First-principles data

| Formula | Symmetry | Functional | Result |
|---|---|---|---|
| InRuI6 | C2 | r2SCAN+rVV10 | m*e (∥ layers) 3.1 m_e; n-type DOS effective mass 3.7 m_e; effective conduction band density of states (300 K) 1.8e+20 cm^-3; ΔE to next CB (same spin) 1.22 eV; separation between the spin-up and spin-down conduction band minima 1.16 eV; mh* 2.4 m_e |
| RbK2CrH6 | Fm-3m | r2SCAN | energy above the hull (EAH) 32 meV per atom; atomisation energy per atom 2.26 eV per atom; theoretical density 2.26 g cm⁻³ |
| trigonal Cs1 Fe1 H6 In1 | P312, #149 | r2SCAN | in-plane electron effective mass m*ab 1.4 m_e; me*[001] 1.4 m_e |
| trigonal F9 Tl3 V1 Zn2 | P-3m1, #164 | r2SCAN+U | formation enthalpy -2.4 eV per atom |
| trigonal In1 O6 Pu1 Rh1 | P-31c, #163 | r2SCAN | NN Rh–O separation 2.02 Å; NN Pu–O separation 2.09 Å; NN In–O separation 2.18 Å |
| tetragonal Co1 Fe1 V6 | P4/mmm, #123 | r2SCAN | volume per atom 12 Å³/atom |
| orthorhombic Cu1 Ir1 Pd1 Zr1 | Pmmm, #47 | r2SCAN | EFG tensor eigenvalue Vzz for Zr 2.66 ×10²¹ V/m²; quadrupole asymmetry parameter for zirconium 0.21; magnitude of the Zr quadrupole coupling constant 11.3 MHz; highest-frequency Zr NQR line 3.37 MHz; EFG tensor eigenvalue Vzz for Pd 8.59 ×10²¹ V/m²; quadrupole asymmetry parameter for palladium 0.60 |
| tetragonal Au1 Ge5 Se4 | I4/mmm, #139 | r2SCAN | reflectance at 450 nm 68 %; reflectance at 550 nm 73 %; reflectance at 633 nm 70 %; reflectance at 650 nm 69 % |
| BaSrCdSb2 | Cmc21 | r2SCAN+rVV10 | volume per atom 35 Å³/atom |
| hexagonal Ho5 Ir3 | P63/mcm, #193 | r2SCAN | plasma energy 2.25 eV; root-mean-square Fermi velocity 2.93 ×10⁵ m/s; ρ0 × λ 31.2 ×10⁻¹⁶ Ω m²; lowest plasma frequency ωp 2.17 eV; ωp,max 2.41 eV; resistivity–mean free path product along the best axis 26.4 ×10⁻¹⁶ Ω m² |
| monoclinic Mn1 S2 Sc2 Se2 | Cm, #8 | r2SCAN | shear modulus μ 33.8 GPa; Young's modulus of elasticity 85.7 GPa; Poisson's ratio ν 0.27; theoretical density 4.03 g cm⁻³; K 60.8 GPa; A^U 0.39 |
| Fe4OF6 | C2/c | r2SCAN+U | bulk modulus K 117 GPa |
| tetragonal Ba5 Co4 Gd8 O21 | I4/m, #87 | r2SCAN+U | EFG tensor eigenvalue Vzz for Co 8.57 ×10²¹ V/m²; quadrupole asymmetry parameter for cobalt 0.70; magnitude of the Co quadrupole coupling constant 87.1 MHz; highest-frequency Co NQR line 17.7 MHz |
| tetragonal B1 Ir2 Zn2 | P4/mbm, #127 | r2SCAN | elastic tensor component C11 346 GPa; elastic tensor component C12 236 GPa; elastic tensor component C13 129 GPa; elastic tensor component C33 304 GPa; elastic tensor component C44 60.9 GPa; elastic tensor component C66 112 GPa |
| Cs2TlRuI6 | R-3 | r2SCAN+rVV10 | formation enthalpy -0.9 eV per atom |
| rhombohedral Ac2 Ni2 Se1 | R-3m, #166 | r2SCAN+rVV10 | reflectance at 450 nm 37 %; reflectance at 550 nm 40 %; reflectance at 633 nm 42 %; reflectance at 650 nm 43 % |